First-principles data

## gaseous CH2FCHF2, name: 1,1,2-trifluoroethane
ωB97X-D3(BJ) results
zero-point energy: 1.468 eV
lowest harmonic wavenumber: 117 cm-1
highest harmonic wavenumber: 3156 cm-1

## 2-atom Rh cluster on bare C54-TiSi2(001), lowest form found, including any reaction with the surface
RPBE results
remark: the same calculation in r2SCAN+rVV10 missed its lab check; may include a change of the surface itself; it reacts with the surface, and a lower structure may well be missing; the thin slab distorts; the surface is metastable, as it has a lower form
binding energy per atom against isolated adatoms (positive if bound): -0.36 eV

## Pca2₁ ZrO2 with 3.12% La on cation sites and 1.56% Cl on anion sites, stress-free, one quasi-random Zr31LaO63Cl cell
DFT (LDA) results
mean static permittivity (at fixed strain): 25.1
static permittivity along the long axis a (at fixed strain): 21.7
static permittivity along b (at fixed strain): 27.6
static permittivity along the polar axis c (at fixed strain): 26.0

## clean (010) surface of β-Ga2O3, surface Ga atom (bonded to 3 O, and to Cl of the adsorbate; 0.1 Å above the adsorbate-free surface's top heavy atom; one of 2 alike) beside the adsorbed product of the step HfCl4 → HfCl3* + Cl*, coverage 0.73 per nm²
PBEsol ΔSCF on r²SCAN+rVV10 geometries results
remark: its lab check passed, but had no case like this; the surface is metastable, as it has a lower form; the product may have lower forms
core-level Ga 2p3/2 binding-energy shift (relative to the substrate's own line): 0.17 eV

## isolated neutral He–O diatomic system, lowest electronic state found, relative to the separate atoms
scalar-relativistic Hartree-Fock results
remark: not checked against measurements
interaction energy (0.25 Å apart): 277.0 eV
interaction energy (0.3 Å apart): 180.2 eV
interaction energy (0.35 Å apart): 119.6 eV
interaction energy (0.4 Å apart): 80.55 eV
interaction energy (0.45 Å apart): 54.97 eV
interaction energy (0.5 Å apart): 38.00 eV

## monoclinic HfO2 [P21/c], F on O's site, on the O site with 3 Hf neighbours at a mean 2.08 Å, net spin 0 μB at charge +1 and 1 μB at charge 0
DD-r²SCAN results
remark: from an extrapolated curve; such values missed their lab check
relaxation energy (charge 0, from the geometry of charge +1): 0.86 eV
Huang Rhys factor (charge 0, from the geometry of charge +1): 22

## NH2 adsorbed on the Rh(111) surface with 1.3 preadsorbed Cp ligands per nm², 1.57 nm² cell
rev-vdW-DF2 results
remark: this method missed its lab check on clean surfaces
formation energy (against NH3(g) and H2(g)): -0.39 eV

## amorphous InGaZnO4 of low density (4.75 g/cm³), O atom (bonded to 1 In, 1 Ga and 2 Zn; 3.76 Å from the defect) at interstitial H (charge -1; as H on metal; nearest metals Ga at 1.6 Å, Ga at 3.3 Å, Zn at 3.5 Å, Zn at 3.5 Å and Ga at 3.6 Å)
HSE06 on r²SCAN geometries results
remark: such values missed their lab check; a learned potential made the glass; usually not the lowest form at this charge; includes a lasting rearrangement of the glass
quadrupole coupling C_Q of ¹⁷O: 2.33 MHz

## gas-phase dissociative electron attachment e⁻ + SnCl(OMe) → SnCl⁻ + OCH3
r²SCAN-D4//ωB97X-D3(BJ) results
remark: not checked against measurements
thermochemical threshold energy at 0 K: 1.86 eV

## reaction RuBr2(CO)4(g) → RuBr(CO)4(g) + Br(g)
B2GP-PLYP-D3(BJ)//ωB97X-D3(BJ) results
remark: not checked against measurements
bond dissociation energy at 0 K: 2.66 eV

## the gas-phase reaction CH3CHNC(CH3)NC(CH2)CH3 → CH3CHNCNC(CH2)CH3 + CH3
a collision-limit estimate on PBE0-D3(BJ) with Lindemann falloff results
remark: not checked against measurements
log10 of an upper bound on the rate constant in s⁻¹ (300 °C, in 100 Pa of N2): -9.5

## Pd2Si [P-62m], free-standing 0.65 nm thick (11-20) film, 10 atomic layers, unlike faces with the top one Pd-terminated and cut 0.44 Å above the next Pd layer, 300 K, current along [0001]
DFT-r2SCAN results
remark: not checked against measurements
ballistic conductance per width: 4.57 G₀/nm
ballistic conductance per cross-sectional area: 0.546 ×10¹⁵ S/m²
ratio to the bulk's ballistic conductance per area: 1.16
ratio to the bulk's conductivity (at the same constant relaxation time): 0.881

## amorphous Y2O3 on amorphous SiO2, O atom (bonded to 4 Y at 2.26 to 2.38 Å; 5.4 Å into the amorphous Y2O3 from the interface) in a stack
HSE06 ΔSCF results
remark: atoms' shifts narrowly missed their lab check; one small model of the interface
core-level O 1s binding-energy shift (relative to the mean line inside the amorphous Y2O3): 0.07 eV

## amorphous SiO2 slab carrying 4.1 F atoms per nm² of surface, etch step (*O)SiF3 + FNO(g) → *ONO + SiF4(g) (FNO breaking the last Si-O back bond; once the site has reacted with 1 HF), at the Si that starts bonded to F at 1.56, F at 1.57, F at 1.57 and O at 1.61 Å, whose 1.61 Å bond breaks, 1.45 nm² cell
r²SCAN+rVV10 results
remark: one patch of a glass that a learned potential made; one site of one small amorphous model; the surface is metastable, as it has a lower form
change in the cell's outward dipole (after the step, with any gaseous product gone, from the surface before the step): 0.17 e Å

## TiAl [P4/mmm, No. 123], randomly distributed substitutional Ti on Al sites, 11.8 per 100 lattice sites, or 24% of the Al sites
DFT-PBEsol results
typical distance from Al to the nearest Al: 2.82 Å
typical distance from Al to the nearest Ti: 2.80 Å
typical distance from Ti to the nearest Ti: 2.79 Å

## non-crystalline Ga-Zn oxide of metal composition Ga:Zn = 2:1, Ga atom (bonded to 4 O; 3.51 Å from the defect) at interstitial H (charge -1; as H on metal; nearest metals Ga at 1.6 Å, Zn at 1.8 Å, Ga at 2.9 Å, Ga at 3.2 Å and Zn at 3.2 Å)
DFT-r2SCAN results
remark: not checked against measurements; a learned potential made the glass; usually not the lowest form at this charge; includes a lasting rearrangement of the glass; without the cell's charged background, about 0.2 eV higher per unit of positive charge; with the core hole its sign may differ
initial-state Ga 1s binding-energy shift (relative to its element's mean in the defect-free film): -0.06 eV
initial-state Ga 1s binding-energy shift (relative to the same atom without the defect): -0.12 eV

## TiN [Fm-3m, No. 225], vacancy-assisted Ag migration, on Ti's site, paired with a vacancy of Ti
DFT-r2SCAN results
Bader charge of Ag (at the transition state): 0.47 e
magnetic moment of Ag (at the transition state): 0.0 μB
relaxation volume (at the transition state): 9.3 Å³
shortest Ag-N distance (at the transition state): 2.10 Å
shortest Ag-Ti distance (at the transition state): 2.47 Å

## clean W(100) surface, one impact of a neutral 15 eV He atom, incident along the normal, on a line that passes 1.45 Å from W at the top and 1.70 Å from W at the top, slab at 0 K, depths below the host's highest atom, negative above it
r²SCAN molecular dynamics results
remark: one trajectory, not a mean
kinetic energy of the slab (at 0.5 fs): 0.00 eV
kinetic energy of the slab (at 2.9 fs): 0.00 eV
kinetic energy of the slab (at 5.4 fs): 0.00 eV
kinetic energy of the slab (at 7.9 fs): 0.00 eV
kinetic energy of the slab (at 10.5 fs): 0.01 eV
kinetic energy of the slab (at 13.5 fs): 0.06 eV

## wurtzite BeO with Mg on 25% of the cation sites, stress-free, one quasi-random Be36Mg12O48 cell
r²SCAN+rVV10 results
remark: not checked against measurements
static permittivity perpendicular to c (at fixed strain): 7.47
static permittivity along c (at fixed strain): 9.39
optical permittivity perpendicular to c: 2.93
optical permittivity along c: 2.98

## clean Ru(0001) surface, reaction HfCpCl3 → Hf(C5H5)Cl2* + Cl* (HfCpCl3 = trichloro(cyclopentadienyl)hafnium) at a full inhibitor layer of (dimethylamino)trimethylsilane (bound by SiMe3(NMe2) → SiC5H14N* + ½ H2; 1.9 per nm²), 1.57 nm² cell, gas at 10 Pa
transition-state theory on optB88-vdW//r²SCAN+rVV10 results
remark: not checked against measurements; from a constrained structure, not a true saddle; the inhibitors move aside, over an unknown barrier; the top may be a constrained point on the way into the layer; with estimated vibrations
Arrhenius activation energy of the reaction from the adsorbed state (250 °C): 0.40 eV
log10 of the rate constant of the reaction from the adsorbed state in s⁻¹ (250 °C): 8.2
log10 of the reverse rate constant in s⁻¹ (250 °C): 4.1
log10 of the forward rate per site in s⁻¹, ignoring the reverse reaction (250 °C): -0.4

## gas-phase abstraction from AlH(CH3)2 by NH2 to form AlH(CH2)(CH3) and NH3
ωB97M-V//ωB97X-D3(BJ) results
remark: this method missed its lab check on activation energies
activation enthalpy at 298 K (from separated reactants, doublet path): -32.5 kJ/mol

## CaF2 [Fm-3m, No. 225], fluorite-type structure, in tension along [100], other stresses relaxed
DFT-r2SCAN results
remark: past the first instability in r2SCAN
distance between the F-F neighbours that the load stretches most (at 57.5% tensile strain): 4.280 Å
distance between the F-F neighbours that the load stretches most (at 60% tensile strain): 4.348 Å

## fluorine-on-oxygen substitutional defect in amorphous indium-gallium-zinc oxide (In:Ga:Zn molar ratio of 3:2:1), Fermi level at the conduction band minimum, against ½F2 and ½O2
HISS results
remark: a learned potential made the glass; not checked against measurements
standard deviation over sites of the formation energy (charge +1): 0.33 eV

## reaction [RuF5]2(g) + 11/2 SiH4(g) → Ru2Si3(s) + 5/2 SiF4(g) + 11 H2(g)
ωB97M-V with measured sublimation enthalpies and rev-vdW-DF2's formation energy of the solid results
remark: this method missed its lab check
reaction enthalpy at 298 K: -26.57 eV

## a shorted capacitor of wurtzite Al0.67Sc0.33N (0001) between Pt(111) electrodes, 8 cation planes thick, ordered alloy with zigzag chains of the rarer cation, fcc Pt strained to fit the film, abrupt single-domain model, with 1/3 N removed for each outermost cation at its top interface, polarized toward the top interface, planes counted from the interface that the polarization points away from
r²SCAN+rVV10 results
remark: not checked against measurements
density of states at the Fermi level in cation plane 1: 0.022 per eV per cation
density of states at the Fermi level in cation plane 2: 0.0051 per eV per cation
density of states at the Fermi level in cation plane 3: 0.00052 per eV per cation
density of states at the Fermi level in cation plane 4: 0.00014 per eV per cation
density of states at the Fermi level in cation plane 5: 0.00012 per eV per cation
density of states at the Fermi level in cation plane 6: 0.00048 per eV per cation

## AlH(CH3)Cl adsorbate on the Al/Ni-terminated NiAl(110) facet
rev-vdW-DF2 results
zero-point energy change on adsorption: 0.03 eV
net Bader charge on the adsorbate: 0.04 e
work function change on adsorption (one adsorbate per 0.94 nm²): -0.04 eV
highest harmonic wavenumber of the adsorbate: 3011 cm-1

## clean Cu(111) surface, surface Cu atom (bonded to 9 Cu, and to O of the adsorbate; 0.1 Å above the adsorbate-free surface's top heavy atom; one of 2 alike) beside intact adsorbed Hf(OMe)4, coverage 1.14 per nm²
r²SCAN ΔSCF on r²SCAN+rVV10 geometries results
remark: its lab check passed, but had no case like this
core-level Cu 2p3/2 binding energy (from the Fermi level, calibrated to one measured line): 932.40 eV
core-level Cu 2p3/2 binding-energy shift (relative to the substrate's own line): -0.40 eV
initial-state part of the Cu 2p3/2 shift (relative to the substrate's own line): -0.26 eV
final-state (screening) part of the Cu 2p3/2 shift (relative to the substrate's own line): -0.14 eV

## the gas-phase dissociation IrCp(cod) → Ir(cod) + Cp, cod: 1,5-cyclooctadiene
PBE0-D3(BJ)//ωB97X-D3(BJ) results
remark: not checked against measurements
bond dissociation energy at 0 K: 4.93 eV

## a-SiO2-coated a-InGaZnO4 (model structure 2), O vacancy with added 2 F (charge 0; 2.0 Å into the amorphous InGaZnO4 from the interface; nearest its centre are F at 1.0 Å, F at 1.6 Å and In at 1.9 Å) in a stack
PBEsol on HSE06 geometries results
remark: atoms' shifts narrowly missed their lab check; one small model of the interface
initial-state In 3d binding-energy shift caused by the defect (one atom 1.9 Å from the defect's centre): 0.15 eV
initial-state Zn 2p binding-energy shift caused by the defect (one atom 2.3 Å from the defect's centre): -0.07 eV
initial-state In 3d binding-energy shift caused by the defect (one atom 2.5 Å from the defect's centre): 0.38 eV
initial-state O 1s binding-energy shift caused by the defect (one atom 2.6 Å from the defect's centre): 0.27 eV
initial-state O 1s binding-energy shift caused by the defect (one atom 2.7 Å from the defect's centre): 0.00 eV
initial-state O 1s binding-energy shift caused by the defect (one atom 2.8 Å from the defect's centre): 0.22 eV

## C2H4 adsorbed on Si-terminated MnP-type RhSi(011) (axes b < a < c)
detailed balance with unit sticking on optB88-vdW//rev-vdW-DF2 results
remark: the same calculation in rev-vdW-DF2 missed its lab check on binding energies
log10 of the desorption rate constant in s⁻¹ (200 °C): 6.2
log10 of the desorption rate constant in s⁻¹ (300 °C): 8.1
log10 of the desorption rate constant in s⁻¹ (400 °C): 9.3

## non-crystalline In-Ga oxide of metal composition In:Ga = 1:2, O atom (bonded to 1 In and 2 Ga; 3.35 Å from the defect) at an O vacancy holding two H (charge +2; as one H on metal and a hydroxyl; the missing O was bonded to 1 In and 2 Ga; nearest metals Ga at 1.8 Å, In at 2.1 Å, Ga at 2.2 Å, In at 3.3 Å and Ga at 3.6 Å)
LAK on r²SCAN geometries results
remark: such values missed their lab check; a learned potential made the glass; the structure isn't a minimum in HSE06
quadrupole coupling C_Q of ¹⁷O: 4.33 MHz

## WSi2 [I4/mmm, No. 139], suspended (110)-oriented film, 0.45 nm in thickness,, 2 atomic layers, 300 K, current along [1-1-1]
RPBE on rescaled r²SCAN geometries results
remark: not checked against measurements
ballistic conductance per width (Fermi level shifted by -0.2 eV): 5.41 G₀/nm
ballistic conductance per width (Fermi level shifted by -0.1 eV): 4.71 G₀/nm
ballistic conductance per width (Fermi level shifted by +0.1 eV): 5.36 G₀/nm
ballistic conductance per width (Fermi level shifted by +0.2 eV): 4.91 G₀/nm